Calculated properties

1. tetragonal Sr$_{2}$MgGa$_{4}$Sn$_{3}$ [#115]: r²SCAN lightness (L*) 82, CIE 1976 a* coordinate 2, color parameter b* 0.00, C*$_{ab}$ 2